r2SCAN predicts that yttrium tantalate (YTaO$_{4}$) (Cmc2$_{1}$, No. 36) (uniaxially strained by +1.5% along [001]) has a longest center-to-vertex distance in the Ta coordination polyhedron of 2.132 Å and a mean transverse normal strain of -0.397 %.
r2SCAN predicts that Zr5TaRu8Ga2 (P2/m) (+0.8% biaxial strain in the (100) plane) has a longest center-to-vertex distance in the Ta coordination polyhedron of 2.744 Å and an out-of-plane strain normal to (100) of -0.735 %.
r2SCAN predicts that TaTiRu2 (Pmma) (+0.5% biaxial strain in the (010) plane) has a longest center-to-vertex distance in the Ta coordination polyhedron of 3.225 Å and an out-of-plane strain normal to (010) of -0.394 %.
r2SCAN+D3(BJ) predicts that TaPCl (Cm, No. 8) (under biaxial strain of -1% in the (001) plane) has a longest center-to-vertex distance in the Ta coordination polyhedron of 2.649 Å and an out-of-plane strain normal to (001) of 1.110 %.
HSE06 gives VTaIn$_{6}$O$_{8}$ (Pmm2, No. 25) (under biaxial strain of +0.8% in the (001) plane) a longest center-to-vertex distance in the Ta coordination polyhedron of 1.873 Å and an out-of-plane strain normal to (001) of -1.119 %.
r2SCAN predicts that Ir$_{5}$WTi$_{3}$Ta$_{3}$ (Cmm2, No. 35) has a longest center-to-vertex distance in the Ta coordination polyhedron of 3.520 Å.
r2SCAN+D3(BJ) gives Pt$_{2}$Ta$_{2}$HfS$_{10}$ (C2/m, No. 12) (at 1.5 gigapascals) a longest center-to-vertex distance in the Ta coordination polyhedron of 2.520 Å and a relative volume change of -3.655 %.
r2SCAN gives Ta3W3Mo2 (Immm) (+1.2% uniaxial strain along [001]) a longest center-to-vertex distance in the Ta coordination polyhedron of 2.845 Å and a mean transverse normal strain of -0.371 %.
r2SCAN+D3(BJ) predicts that Ta$_{4}$Te$_{7}$S (Pm, No. 6) (under biaxial strain of +1.5% in the (001) plane) has a longest center-to-vertex distance in the Ta coordination polyhedron of 2.829 Å and an out-of-plane strain normal to (001) of -0.888 %.
r2SCAN+rVV10 predicts that WNbTa$_{2}$Se$_{8}$ (Pmm2, No. 25) (under biaxial strain of +4.5% in the (010) plane) has a longest center-to-vertex distance in the Ta coordination polyhedron of 2.650 Å and an out-of-plane strain normal to (010) of -1.742 %.
r2SCAN gives MoW$_{5}$Ta (Fmm2, No. 42) (under biaxial strain of -4.5% in the (001) plane) a longest center-to-vertex distance in the Ta coordination polyhedron of 2.847 Å and an out-of-plane strain normal to (001) of 4.020 %.
r2SCAN predicts that Cr2TaMoC4 (Pmm2) (-0.75% uniaxial strain along [010]) has a longest center-to-vertex distance in the Ta coordination polyhedron of 2.232 Å and a mean transverse normal strain of 0.174 %.
r2SCAN gives Ta4Mo3Ir (Pmmm) (+2.4% biaxial strain in the (001) plane) a longest center-to-vertex distance in the Ta coordination polyhedron of 2.846 Å and an out-of-plane strain normal to (001) of -2.340 %.
HSE06 predicts that RbTaP2O8 (C2/m) (+0.5% uniaxial strain along [001]) has a longest center-to-vertex distance in the Ta coordination polyhedron of 1.965 Å.
r2SCAN gives Ta₂CrFeRu₂ (C2/m, monoclinic) (+1.5% [100] uniaxial strain) (remark: doubtful) a longest center-to-vertex distance in the Ta coordination polyhedron of 3.090 Å and a mean transverse normal strain of -0.387 %.
r2SCAN predicts that NbTaTi$_{10}$ (C2/m, No. 12) (under biaxial strain of +1.2% in the (001) plane) has a longest center-to-vertex distance in the Ta coordination polyhedron of 2.926 Å and an out-of-plane strain normal to (001) of -2.034 %.
r2SCAN gives TaNb4Ru5 (P2/m) (at 2.5 GPa) a longest center-to-vertex distance in the Ta coordination polyhedron of 2.657 Å and a relative volume change of -0.981 %.
r2SCAN+D3(BJ) predicts that TaHf$_{3}$S$_{2}$Te$_{5}$Se (Pm, No. 6) (under biaxial strain of +1.5% in the (010) plane) has a longest center-to-vertex distance in the Ta coordination polyhedron of 2.852 Å and an out-of-plane strain normal to (010) of -0.473 %.
HSE06 gives TaSrH$_{7}$ (P2$_{1}$/m, No. 11) (at 12 gigapascals) (remark: doubtful: two programs disagree under PBEsol) a longest center-to-vertex distance in the Ta coordination polyhedron of 1.976 Å.
r2SCAN+D3(BJ) predicts that Ti2Ta2Se7Te (Pm) (-1% biaxial strain in the (001) plane) has a longest center-to-vertex distance in the Ta coordination polyhedron of 2.602 Å and an out-of-plane strain normal to (001) of 0.550 %.
r2SCAN gives SnTaO3 (C2) (-0.8% biaxial strain in the (100) plane) a longest center-to-vertex distance in the Ta coordination polyhedron of 2.019 Å and an out-of-plane strain normal to (100) of 0.632 %.
r2SCAN+D3(BJ) gives Pt$_{3}$TaSe$_{8}$ (C2/m, No. 12) (uniaxially strained by +0.8% along [001]) a longest center-to-vertex distance in the Ta coordination polyhedron of 2.607 Å and a mean transverse normal strain of -0.345 %.
r2SCAN gives Ta$_{2}$HfC (Cmmm, No. 65) (uniaxially strained by +1% along [100]) a longest center-to-vertex distance in the Ta coordination polyhedron of 2.139 Å and a mean transverse normal strain of -0.200 %.
HSE06+D3 predicts that C$_{4}$H$_{12}$Br$_{6}$O$_{4}$Ta$_{2}$ (P-1, No. 2) (under biaxial strain of -4.5% in the (001) plane) has a longest center-to-vertex distance in the Ta coordination polyhedron of 1.813 Å and an out-of-plane strain normal to (001) of 2.250 %.